monoclinic hafnium dioxide, calcium substitutional on hafnium by HSE06 hybrid DFT => closest calcium–oxygen distance, charge state -2 2.19 Å, calcium displacement from the lattice site in the -2 charge state 0.05 Å